Calculated properties

Task: estimate the rev-vdW-DF2//r2SCAN+rVV10 result for the reaction HfCp(NMe2)3 → Hf(C5H5)(NMe2)2* + NMe2* (HfCp(NMe2)3 = (cyclopentadienyl)tris(dimethylamido)hafnium) on Ru(0001), with a full layer of H in fcc hollows (1.01 nm² cell) (remark: not checked against measurements).
Answer: reaction energy from the separated reactants to the adsorbed products 0.23 eV

Q: What does optB88-vdW//r2SCAN+rVV10 give for the reaction C4H7O* + H2 → butanal + H* at a full inhibitor layer of butanal (bound by butanal → C4H7O* + ½ H2; 5.9 per nm²) on bare Mo(110) surface (lateral cell area: 1.54 nm²) (remark: r2SCAN+rVV10 missed its lab check on layers' densities and losses; the reference surface relaxed to a lower form)?
A: The reaction energy from the separated reactants to the adsorbed products is -0.76 eV, the energy of the separated products relative to the separated reactants is 1.01 eV and the desorption energy of the gaseous by-product is 1.77 eV.